[PBEsol] gold copper iodide AuCu₅I₆ [No. 156], +2% biaxial strain in the (11-20) plane: a = 4.287 Å, c-axis lattice parameter = 21.64 Å, ρ = 6.285 g cm⁻³, mean NN distance = 2.612 Å, shortest Cu–neighbor distance in the first coordination shell = 2.592 Å, distance from Cu to its farthest first-shell neighbor = 2.618 Å
[PBEsol] SnZr2SiO8 [P-42m], at 7.5 GPa (remark: doubtful): hole eff. mass (directional harmonic avg.) = 2.323 m_e
[PBEsol] hafnium zirconium oxide HfZr₂O₆ [No. 5] (remark: doubtful): hole eff. mass (directional harmonic avg.) = 2.127 m_e
[PET-OMat-S (machine-learned potential)] CuMnSb [F-43m] (remark: not the ground state): volume = 19 Å³ per atom
[SevenNet-l3i5 (machine-learned potential)] AgLiTaNbO₆ [No. 146]: E_form = -2.2 eV/atom
[PBE] hafnium tungsten nitride HfWN₂ [No. 164]: DOS near E_F (about ±0.2 eV) = 0.211 states/eV per atom, ⟨v_F⟩ = 4.269 10⁵ m/s
[PBE] HfGeO₄ [No. 115] (remark: doubtful): hole eff. mass (directional harmonic avg.) = 1.664 m_e
[PET-MAD-S 1.6 (machine-learned potential)] In₂NSb [No. 115]: E_form = 0.1 eV/atom
[vdW-DF2] RbTiOSe [Pmm2]: DOS near E_F (about ±0.2 eV) = 0.403 states/eV per atom, ⟨v_F⟩ = 1.623 10⁵ m/s, spin polarisation of the electronic states near the Fermi level = 91.89 %, largest local magnetic moment (spin contribution) = 0.929 Bohr magnetons
[PBE] InAl₂PAs₂ [No. 119]: hole eff. mass (directional harmonic avg.) = 0.205 m_e
[LAK] lanarkite-type Pb₂MoO₅: calculated smallest valence-to-conduction band gap at the same k-point = 3.333 eV
[PBEsol] Sn₃PtS₇Se [No. 160], -0.5% uniaxial strain along [0001] (remark: doubtful): static dielectric constant ε_0 = 14
[r2SCAN] iridium boride Ir₂B₃ [No. 12], -0.75% uniaxial strain along [001]: distance from B to its farthest first-shell neighbor = 2.273 Å, average transverse strain = 0.271 %
[PBEsol] SnHfSiO₆ [No. 3], at 4.5 GPa: a = 5.320 Å, lattice constant b = 6.339 Å, c-axis lattice parameter = 5.662 Å, ρ = 4.165 g cm⁻³, mean NN distance = 1.745 Å, shortest Sn–neighbor distance in the first coordination shell = 1.915 Å
[r2SCAN] Si₃C [No. 156], +2.4% biaxial strain in the (0001) plane: ε_⊥ (normal to the (0001) plane) = -0.659 %
[PET-OMat-S (machine-learned potential)] Fe4SbAs [P4mm], -1.2% biaxial strain in the (110) plane: strain energy E_s = 2.446 meV/atom, average of the two in-plane principal stresses (tension taken as positive) = -2.290 GPa